First-principles data

crystal & space group & case & theory & remark & theoretical bandgap energy [eV] \\
\hline
BrI$_3$Na$_2$Sn & I4mm & pressure: 1.5 GPa & r²SCANh & - & 1.33 \\
S$_3$SnSr$_2$ & Immm & - & PBEsol+D3 & - & 1.54 \\
CFN & P4/nmm & - & HSE06+D3 & - & 7.20 \\
Hf$_2$NiSi$_2$ & C2/m & (001) in-plane biaxial strain of +1.2% & LDA & - & 0.00 \\
ordered TiSe$_{1.5}$Te$_{0.5}$ & P-6m2 & -2.4% strain applied along the [0001] axis & HSE06+D3(BJ) & - & 0.00 \\
PoSZr & Pnma & uniaxial strain ∥ [100]: +3%, transverse dimensions constant & HSEsol & - & 0.00 \\
ScVCr2O6 & R3 & - & PBEsol & not the ground state; doubtful: the gap is so narrow that the bands may be crossed or inverted & 0.12 \\
C$_{17}$H$_{10}$FN$_3$O$_2$ & P-1 & pressure: 4.5 GPa & LDA & - & 2.05 \\
C$_4$H$_{12}$Br$_4$CuN$_2$ & C2/c & pressure: 6 GPa & HSE06+D3 & - & 1.94 \\
Au2WS4 & I-42m & - & rev-vdW-DF2 & - & 0.65 \\
C$_2$H$_8$ClN$_5$O & P-1 & -3% strain applied along the [001] axis & HSE06+D3(BJ) & - & 5.90 \\
PbSeSnTe & Pmm2 & - & LDA & - & 0.00 \\